Calculated properties

RPBE on r2SCAN geometries run on ScAl (Pm-3m), dissolved Zr, rich limits set by the pure elements or spontaneous vacancies, ignoring other compounds (remark: the same calculation in r2SCAN missed its lab check; this route is in doubt) finished: equilibrium E_a for Sc-vacancy-assisted diffusion from the ground-state site, Sc-rich = 2.88 eV, Q (V_Sc mechanism, equilibrium, Al-rich, from the most stable site) = 1.48 eV